Simulation summary

RPBE gives AgFeO2 (R-3m, rhombohedral) a density of states within about 0.4 eV of the Fermi level of 0.675 states/eV per atom, a spin polarisation near the Fermi level of -84.07 % and a largest spin moment on one atom of 0.956 μB.